Computed values

orthorhombic W2PtNi (space group Pmmm, #47) by GGA-PBEsol => N(E) within ~0.2 eV of E_F 0.797 states/eV per atom, average Fermi velocity 3.560 10⁵ m/s
Mg2PI (space group R3m) by r²SCAN (remark: doubtful: it includes the strain energy of another functional's geometry) => ΔE_f -0.81 eV per atom
CaSn3O4, sheet, ε_biax = +2% in plane by GGA-PBE => mean nearest-neighbour distance 2.200 Å, thickness t measured between outermost atomic centres 2.187 Å, shortest bond length from O to its first coordination sphere 2.129 Å, longest center-to-vertex distance in the O coordination polyhedron 2.361 Å
rhombohedral AlH3 (space group R-3c, #167), under biaxial strain of -2.4% in the (0001) plane by GGA-PBE (remark: doubtful) => unit-cell edge length a 4.383 Å; vs experimental value: unstrained AlH3 (α, R-3c): a = 4.449, c = 11.804 Å